r2SCAN+rVV10 run on GaSn2Si2 in I-4 finished: shear modulus = 19 GPa, Young's modulus = 52 GPa